Computed values

We ran r2SCAN-L on monoclinic ordered MgHf₁.₅Ti₀.₅O₅ [Cm, monoclinic] (remark: doubtful: it includes the strain energy of another functional's geometry) and found that its energy of mixing from MgTi2O5 and MgHf2O5 in the Cmcm structure is 10.02 meV/atom.